First-principles data

amorphous In-Ga-Zn-O (In:Ga:Zn = 2:1:3), Zn atom (bonded to 4 O; 2.98 Å from the defect) at an O vacancy with one H 2.2 Å away (charge -1; as H on metal; the missing O was bonded to 1 Ga and 2 Zn; the metals nearest to the vacant site are In at 1.6 Å, In at 1.8 Å, Ga at 2.5 Å, Zn at 2.6 Å and Zn at 3.2 Å) / LAK on r2SCAN geometries (remark: such values missed their lab check; a learned potential made the glass; the structure isn't a minimum in HSE06; metals trap two of the electrons, and in HSE06 such forms are almost never as stable as charge +1; includes a lasting rearrangement of the glass) / QCC C_Q for Zn-67 23.7 MHz
amorphous In-Zn-O with In:Zn = 1:3, Zn atom (bonded to 4 O; 2.74 Å from the defect) at interstitial H (charge -1; as H on metal; nearest metals Zn at 1.6 Å, Zn at 2.4 Å, Zn at 2.4 Å, Zn at 2.7 Å and Zn at 3.2 Å) / HSE06 on r2SCAN geometries (remark: such values missed their lab check; a learned potential made the glass; usually not the lowest form at this charge; includes a lasting rearrangement of the glass) / QCC C_Q for Zn-67 21.9 MHz
amorphous In-Zn-O with In:Zn = 1:5, Zn atom (bonded to 4 O; 2.77 Å from the defect) at an O vacancy holding two H (charge +2; as one H on metal and a hydroxyl; the missing O was bonded to 4 Zn; nearest metals Zn at 1.9 Å, Zn at 2.0 Å, Zn at 2.2 Å, Zn at 2.4 Å and Zn at 2.7 Å) / r²SCAN (remark: such values missed their lab check; a learned potential made the glass) / QCC C_Q for Zn-67 20.6 MHz / η (EFG) 0.80
amorphous Ga-Zn-O with Ga:Zn = 1:5, Zn atom (bonded to 4 O; 3.71 Å from the defect) at an O vacancy holding two H (charge 0; as two H on metals; the missing O was bonded to 4 Zn; nearest metals Zn at 1.6 Å, Zn at 2.1 Å, Zn at 2.1 Å, Zn at 2.7 Å and Zn at 3.5 Å) / HSE06 on r2SCAN geometries (remark: such values missed their lab check; a learned potential made the glass; includes a lasting rearrangement of the glass) / QCC C_Q for Zn-67 10.2 MHz
amorphous Ga-Zn-O with Ga:Zn = 1:2, Zn atom (bonded to 4 O; 3.01 Å from the defect) at interstitial H (charge -1; as H on metal; nearest metals Zn at 1.6 Å, Ga at 2.9 Å, Zn at 3.0 Å, Zn at 3.2 Å and Ga at 3.4 Å) / LAK on r2SCAN geometries (remark: such values missed their lab check; a learned potential made the glass; usually not the lowest form at this charge; the sign means little, as η is near 1) / QCC C_Q for Zn-67 -24.2 MHz
amorphous In-Zn-O with In:Zn = 1:2, Zn atom (bonded to 4 O at 1.92 to 2.12 Å), quenched structure 4, no defects / r²SCAN (remark: such values missed their lab check; a learned potential made the glass) / QCC C_Q for Zn-67 -24.6 MHz / η (EFG) 0.57